Computed values

glassy Si<sub>0.93</sub>Mg<sub>0.07</sub>O<sub>1.31</sub>N<sub>0.414</sub> by hybrid DFT (HSE06) (remark: a learned potential made the glass) -> computed band gap (tail states included) 4.880 eV
amorphous Si81Al19 oxynitride with 50% N by r2SCAN+rVV10 (remark: a learned potential made the glass) -> average Al Born effective charge Z* 2.75 e, average N Born effective charge Z* -2.23 e, average O Born effective charge Z* -1.88 e, average Si Born effective charge Z* 3.23 e
amorphous La54Hf46 oxide by r2SCAN+rVV10 (remark: a learned potential made the glass) -> high-frequency relative permittivity (ε<sub>∞</sub>) 4.22, static relative permittivity 23.5
glassy Hf<sub>16.67</sub>Si<sub>16.67</sub>O<sub>66.67</sub> (at.%), holes trapped by the film itself, site-averaged by hybrid DFT (HSE06) (remark: this method failed its lab check; a learned potential made the glass) -> U_eff (q = +1) -0.12 eV